When CoMnAsF (Pmm2) is calculated with r2SCAN+rVV10 (remark: the magnetic order is undecided), the net magnetic moment μ is 0.10 μ_B/atom.
When tin sulfide (SnS3) (Pnma) is calculated with r2SCAN+rVV10, the atomic volume is 24.5 Å3/atom.
We ran r²SCAN on Mg12Co3Ru5 intermetallic (R3) and found that its atomic volume is 16.2 Å3/atom.
When Mn2CrCa2P2O2 (I4/mmm) is calculated with r²SCAN, the bulk modulus B0 is 76 GPa.
We ran r²SCAN on NbTaSi2N6 (P3m1) and found that its ΔEf is -1.03 eV/atom.
We ran r²SCAN on lithium protactinium uranium oxide (LiPaUO6) (C2/m) and found that its volumetric mass density is 8.48 g/cm³, its signed distance to the hull of all other phases (positive above) is 16 meV/atom and its energy of cohesion is 6.73 eV/atom.
We ran r2SCAN+U on lutetium nickel oxide (Lu2NiO4) (P-1) (remark: the magnetic order is undecided) and found that its net magnetic moment μ is 0.10 μ_B/atom.
We ran r2SCANh on CoAsO4 (I4_1md) and found that its calculated electronic band gap is 2.73 eV.
When copper tantalum iridium sulfide (Cu2TaIr3S8) (I-42m) is calculated with HSE, the calculated electronic band gap is 1.83 eV.
When Mn2HgCd (I4/mmm) (compare: mixture) is calculated with GGA-PBEsol, the PBEsol equilibrium volume is 16.58 Å3/atom, the E_form at the PBEsol level is 0.342 eV/atom and the largest magnetic moment on any atom in GGA-PBEsol is 3.62 Bohr magnetons.
We ran r²SCAN on barium monoferrite (Fe2BaS4) and found that its atomic volume is 23.0 Å3/atom.
We ran r2SCAN+rVV10 on VSn2O4F (P2_1/c) (remark: the magnetic order is undecided) and found that its net magnetic moment μ is 0.25 μ_B/atom.
We ran r2SCAN+rVV10 on lanthanum magnesium gallium oxide (LaMg2GaO5) (P-1) and found that its ΔEf is -2.97 eV/atom.
We ran r²SCAN on iridium germanide (Ir4Ge3) (P2_1/m) and found that its calculated electronic band gap is 0.00 eV.
When TaAg2SbO6 (P2_1) is calculated with r2SCAN+rVV10, the volumetric mass density is 7.50 g/cm³, the signed distance to the hull of all other phases (positive above) is 28 meV/atom and the energy of cohesion is 5.16 eV/atom.
We ran r2SCAN+U on cobalt zirconium ruthenium oxide (CoZrRuO6) (P2_1) and found that its ΔEf is -2.02 eV/atom.